DD-RSH-CAM run on paratellurite (TeO2), interstitial C atom (C_i) (remark: this charge state isn't settled) finished: distance from the C atom to its nearest neighbour, O (charge +1) = 1.25 Å